Calculated properties

crystal & system & functional & remark & co-adsorption energy of both molecules before reaction (negative if bound) [eV] \\
\hline
(101) surface of α-cristobalite SiO$_2$ with a single-silanol density of 4.9 nm⁻² & etch step (*CH2)SiF2(CH3) + HF(g) + NH3(g) → *CH3 + NH3(g) + SiF3(CH3)(g) (HF breaking the last Si-C back bond, with NH3 as the proton's relay), lateral cell size: 1.63 nm² & HSE06-D3(BJ)//r2SCAN+rVV10 with a ωB97M-V cluster correction & not checked against measurements; a lower adsorbed state, with the proton already passed, may exist & -1.35 \\